Computed values

Within r2SCAN+D3(BJ), the (001) surface of Ga2Al2GeO8 (C2/m) (7.6 Å film) is found to have an ionization energy of 6.98 eV.

Within PBEsol, the (010) surface of PtPdSi2 (Pmc21) (6.1 Å film) (remark: doubtful: it includes the strain energy of another functional's geometry) is found to have a specific surface energy of 2.19 J/m^2.

Hf2TiNbN4 (Pmn21, orthorhombic) was studied in PBE, where its unit-cell edge length a equals 3.062 Å, its b lattice parameter equals 10.82 Å and its unit-cell edge length c equals 5.294 Å.

Within SevenNet-l3i5 (machine-learned potential), a neutral V_{O} center (site 4 of 6) in MgZn2O3 (P3m1, trigonal) (relative to the pure elements, supercell of 36 atoms) is found to have a defect formation enthalpy ΔH_f of 4.01 eV.

TaSiC2 (11-20) (R3m, rhombohedral) (6.4 Å slab) was studied in PBEsol, where its ionization energy equals 4.31 eV.

Within PBEsol, the (100) surface of TiGeSb (P4/nmm) (9.2 Å film) is found to have a near-Fermi-level density of states (DOS, window half-width ≈ 0.2 eV) of 0.731 states/eV per atom.

Nb3Mo4 (C2/m, monoclinic) was studied in PET-MAD-S 1.6 (machine-learned potential), where its enthalpy of formation equals -0.04 eV atom⁻¹.

Within PET-OMat-S (machine-learned potential), Mo2ZrTiO8 (C222, orthorhombic) is found to have an atomic volume of 13.3 Å^3/atom.

MnS (001) (Fm-3m, cubic) (9.9 Å slab) was studied in LDA (VWN) (remark: not the ground state), where its near-Fermi-level density of states (DOS, window half-width ≈ 0.2 eV) equals 0.767 states/eV per atom, its degree of spin polarisation around E_F equals -21.29 % and its maximum local spin moment equals 3.828 Bohr magnetons.

TaMoN2 (P3m1, trigonal) was studied in PET-OMAD-S (machine-learned potential) (remark: without LO-TO splitting), where its highest-frequency Γ mode without LO–TO splitting equals 686 cm^-1.

Within PBE, a thin (110)-oriented layer of CoGa (approximately 12 Å thick, with Al on the outermost Ga sites) is found to have a workfunction of 4.86 eV.

Within PBEsol, O3-NaCoO2 (remark: doubtful) is found to have an average high-frequency dielectric constant of 8.168 and a mean long-wavelength refractive index of 2.858.

α′-Ag3In (111) (14.7 Å slab) was studied in PW91, where its workfunction equals 4.41 eV.

ordered WGe0.5Si1.5 (Cmmm, orthorhombic) was studied in SevenNet-0 (machine-learned potential), where its shear modulus (VRH average) equals 59.68 GPa and its E_VRH equals 162.7 GPa.

Within revPBE+D3(BJ), InBAlAs3 (100) (Imm2, orthorhombic) (5.7 Å slab) is found to have a workfunction of 4.53 eV.

Within PBE+D3(BJ), a P_{C} center in Si3CGe2 (I-4m2, tetragonal) (sublattice concentration 1/5) is found to have a near-Fermi-level density of states (DOS, window half-width ≈ 0.4 eV) of 0.141 states/eV per atom.

A neutral Ge_{Zr} center (5-fold site) in Zr2V2GeSi (P4mm, tetragonal) (calculated in a cell of 24 atoms) was studied in PBEsol, where its mean outward relaxation of the nearest neighbours around the defect equals 0.028 Å and its max. displacement of host atoms equals 0.178 Å.

TiTaRu4Al2 (11-20) (R-3m, rhombohedral) (10.7 Å slab) was studied in PET-OMAD-S (machine-learned potential), where its specific surface energy equals 2.75 J/m^2.

Within r2SCAN+rVV10, a neutral O_{i} center in rutile MnO2 (24-atom supercell, Mn-rich conditions) (remark: doubtful: it includes the strain energy of another functional's geometry) is found to have a defect formation enthalpy ΔH_f of 9.03 eV.

Within PBEsol, a neutral V_{In} center (next to 1 As and 3 Sb) in In3Ga2As3Sb2 (Cm, monoclinic) (relative to the pure elements, supercell of 30 atoms) (remark: doubtful) is found to have a defect formation enthalpy ΔH_f of 1.35 eV.

Li4H3O3Br (P21/m, monoclinic) was studied in r2SCAN+D3(BJ), where its directional harmonic mean hole mass ⟨1/m_h*⟩⁻¹ equals 2.905 mₑ.

The (010) surface of Ni2AlAs (Pmc21) (11.1 Å film) was studied in MACE-MPA-0 (machine-learned potential), where its specific surface energy equals 0.87 J/m^2.

Within PBE, a 2D sheet of ordered W0.5Mo0.5O3 (Pm, monoclinic) (1-layer-thick film) is found to have a theoretical electronic band gap of 1.02 eV.

ZnSnSb2 (Fdd2, orthorhombic) was studied in r2SCAN, where its unit-cell edge length a equals 8.930 Å, its b lattice parameter equals 8.939 Å, its unit-cell edge length c equals 12.66 Å, its ρ_calc equals 5.623 g cm⁻³, its mean nearest-neighbour (NN) spacing equals 2.693 Å and its average distance from Sb to its 4 nearest neighbors equals 2.740 Å. In the lab, ZnSnSb2 (sphalerite, F-43m) shows a density of 5.67 g/cm³.